First-principles data

1. wurtzite AlN (P63mc), Hf on Al's site next to a vacancy of Al, in its lowest form at each charge: HSE06 hybrid DFT (remark: not checked against measurements) charge-state transition level (0/-1) referenced to the VBM 1.99 eV, pressure coefficient of the (0/-1) transition level relative to the valence band maximum -1 meV/GPa, pressure coefficient of EC − ε(0/-1) 44 meV/GPa
2. 4H-SiC (P63mc), W on C's site, on the 2b site with 4 Si neighbours at a mean 1.88 Å: DD-RSH-CAM (remark: spin-orbit coupling matters here, and is left out; less sure for a partly filled d or f shell) charge-state transition level (+3/+2) referenced to the VBM 0.74 eV, charge-state transition level (+3/+2) under the CBM 2.60 eV, charge-state transition level (+2/+1) referenced to the VBM 1.40 eV, charge-state transition level (+2/+1) under the CBM 1.94 eV, charge-state transition level (+1/0) referenced to the VBM 1.87 eV, charge-state transition level (+1/0) under the CBM 1.47 eV; vs expt.: SiC (4H, P63mc): defect level below the conduction band 1.45 eV (for W, deep donor (+/0), approximate optical photoionization threshold, photo-induced absorption threshold)
3. IGZO (InGaZnO4) (P2/m, No. 10), native O interstitial (O(i)), cation-ordered structure, total magnetic moment 1 μB for q = +1 and 0 μB for q = 0: DD-r2SCAN charge-state transition level (+1/0) referenced to the VBM 1.28 eV, charge-state transition level (+1/0) under the CBM 2.80 eV
4. Zr interstitial inside the layer of free-standing monolayer 1T-ZrSe2: rev-vdW-DF2 (remark: a shallow level, mostly set by the cell's size; depends on the cell's size; the same atoms are lower as another defect; such values missed their lab check) charge-state transition level (+1/0) referenced to the VBM 0.33 eV, charge-state transition level (+1/0) under the CBM 0.12 eV, ε(+1/0) − E_vac -5.43 eV
5. C substituting for N in an isolated β-ZrNCl monolayer: r2SCAN+rVV10 (remark: one charge is never the lowest in HSE06 (negative U); such values missed their lab check) charge-state transition level (+1/0) referenced to the VBM 0.93 eV, charge-state transition level (+1/0) under the CBM 1.26 eV, ε(+1/0) − E_vac -6.01 eV, charge-state transition level (0/-1) referenced to the VBM 0.93 eV, charge-state transition level (0/-1) under the CBM 1.26 eV, ε(0/-1) − E_vac -6.02 eV
6. zinc telluride (ZnTe) (F-43m, No. 216), Hf substituting for Zn (HfZn): DD-RSH-CAM (remark: spin-orbit coupling matters here, and is left out; less sure for a partly filled d or f shell) charge-state transition level (+2/+1) referenced to the VBM 1.14 eV, charge-state transition level (+2/+1) under the CBM 1.66 eV, charge-state transition level (+1/0) referenced to the VBM 1.86 eV, charge-state transition level (+1/0) under the CBM 0.95 eV, charge-state transition level (0/-1) referenced to the VBM 2.40 eV, charge-state transition level (0/-1) under the CBM 0.41 eV
7. Si atom occupying the B lattice site of a freestanding h-BN single layer: dielectric-dependent range-separated hybrid r2SCAN (remark: such values missed their lab check) charge-state transition level (+1/0) referenced to the VBM 2.82 eV, ε(+1/0) − E_vac -5.03 eV, charge-state transition level (0/-1) referenced to the VBM 5.76 eV, ε(0/-1) − E_vac -2.09 eV
8. Sn vacancy in freestanding monolayer 1T-SnS2: r2SCAN+rVV10 + spin-orbit coupling (remark: such values missed their lab check) charge-state transition level (-1/-2) referenced to the VBM 2.12 eV, charge-state transition level (-1/-2) under the CBM -0.17 eV, ε(-1/-2) − E_vac -4.99 eV